First-principles data

When C30H26I2N6Pd (space group P-1) is calculated with r2SCAN+rVV10, the heat of formation is 0.0 eV per atom.